## 15R-SiC in R3m, #160
G0W0 with the Wannier-Mott model (from r2SCAN) results
remark: estimated for the indirect exciton, with the direct one at 4.55 eV, and with the binding by the Wannier-Mott model
calculated G0W0+BSE optical gap: 3.12 eV
measured: band gap 3.02 eV (15R, 0 K, indirect)

## SrMgSbBr in R-3m
HSE06 results
calculated minimum vertical gap between the valence and conduction bands: 2.51 eV

## Li2Pb3Cl8 in C2/m, no spin
HSEsol results
calculated minimum vertical gap between the valence and conduction bands: 4.22 eV
ρ_calc: 4.19 g/cm3

## NiZnNa2O4 in C2/c, #15
r²SCAN results
ρ_calc: 4.87 g/cm3
E_hull (compound itself excluded from the hull): -20 meV/atom
E_coh per atom: 3.92 eV atom⁻¹

## Ba3Ag2O2 in Pnma
r2SCAN+rVV10 results
mean atomic volume: 31 Å³/atom

## PbI2 in I4_1/amd, #141
HSE06 results
calculated minimum vertical gap between the valence and conduction bands: 2.42 eV
measured: PbI2 (hexagonal, P-3m1): band gap 2.3 eV (300 K, direct)

## Pb8TlLi6Cl24 in C2, #5
HSEsol results
ΔH_f: -1.4 eV atom⁻¹

## Ba3Ir2O9 in R-3m
r²SCAN results
maximum local moment m_max: 0.92 μ_B
μ_0M_s: 0.00 T
energy advantage of parallel spin alignment over the best alternative arrangement: -139 meV per magnetic atom

## GdAl22O34 in P-1
r²SCAN results
ρ_calc: 3.53 g/cm3
E_hull (compound itself excluded from the hull): 62 meV/atom
E_coh per atom: 6.40 eV atom⁻¹

## α-cristobalite SiO2 (112) in P4_12_12, #92
r²SCAN results
remark: may be polar
surface energy σ: 3.1 J/m2
measured: SiO2 (amorphous): mean surface energy 0.27 J/m² (surface enthalpy)

## NiBa2Ge2 in Pbcm, #57
r²SCAN results
shear elastic modulus: 14 GPa
Young's modulus (Y): 38 GPa

## LiScZr2N4 in R-3m
r²SCAN results
K_0: 153 GPa

## HgNa2GeS4 in I-4, #82
r²SCAN results
magnetic moment: 0.0 μB per atom

## V4La3SrO12 in Pm, #6
r²SCAN results
ρ_calc: 6.32 g/cm3
E_hull (compound itself excluded from the hull): -1 meV/atom
E_coh per atom: 6.55 eV atom⁻¹
Fermi-level density of states: 0.28 per eV per atom

## NaTaTe2 in P21/m
r2SCAN+rVV10 results
ρ_calc: 7.65 g/cm3
E_coh per atom: 4.25 eV atom⁻¹
Fermi-level density of states: 0.224 per eV per atom

## Cu2Si2O5 in P21
r²SCAN results
ΔH_f: -2.1 eV atom⁻¹